Calculated properties

- CuAgB2S4 (space group I-4), -1.2% (100) biaxial strain: HLE17 theoretical direct gap Eg,dir 3.101 eV
- CuSi2P3 (space group Imm2), at a pressure of 6 GPa: PBE0 theoretical direct gap Eg,dir 0.895 eV
- Ga3AlBP5 (space group Imm2), on the lattice of Ga3AlBAs5: HISS theoretical direct gap Eg,dir 1.967 eV
- HfNH (space group F-43m): MN15 theoretical direct gap Eg,dir 4.824 eV